## ZrNi7Si8 (space group Amm2), on the lattice of ZrTi7Si8
DFT-PBEsol results
mean distance to the nearest neighbour: 2.357 Å
mean distance from the Ni site to its first shell of neighbours: 2.750 Å

## LuNi2Si2 (space group I4/mmm), on the lattice of LuPt2Si2
DFT-r2SCAN results
mean distance to the nearest neighbour: 2.537 Å
mean distance from the Ni site to its 4 nearest neighbours: 2.372 Å

## SrGeMoO6 (space group P312), -2.25% biaxial strain in the (11-20) plane, other dimensions held
DFT-PBE results
mean distance to the nearest neighbour: 1.972 Å
shortest distance from Mo to its first shell of neighbours: 1.912 Å
longest distance from Mo to its first shell of neighbours: 1.930 Å

## Nb2W5 (space group C2/m), +2% uniaxial strain along [100], other dimensions held
DFT-PBEsol results
mean distance to the nearest neighbour: 2.751 Å
shortest distance from Nb to its first shell of neighbours: 2.753 Å
longest distance from Nb to its first shell of neighbours: 2.822 Å

## Sb4As3I3 (space group Cm), +4.5% uniaxial strain along [001], other dimensions held
PBE+D3(BJ) results
mean distance to the nearest neighbour: 2.870 Å
shortest distance from I to its first shell of neighbours: 3.086 Å
longest distance from I to its first shell of neighbours: 3.819 Å

## ordered Hg0.25Cd0.75S0.75Se0.25 (space group P3m1), on the lattice of HgZn3S3Se
DFT-PBEsol results
mean distance to the nearest neighbour: 2.392 Å
mean distance from the Cd site to its 4 nearest neighbours: 2.411 Å

## ordered W0.5Mo0.5S2, sheet, +0.5% biaxial strain in its plane
DFT-PBE results
mean distance to the nearest neighbour: 2.417 Å
height between the outermost atoms: 3.124 Å
shortest distance from S to its first shell of neighbours: 2.415 Å
longest distance from S to its first shell of neighbours: 2.424 Å

## ordered Na0.5Li0.5NbO3 (space group R3), +1.5% shear strain between [0001] and [1-100]
DFT-PBE results
mean distance to the nearest neighbour: 1.954 Å
shortest distance from O to its first shell of neighbours: 1.871 Å
longest distance from O to its first shell of neighbours: 1.893 Å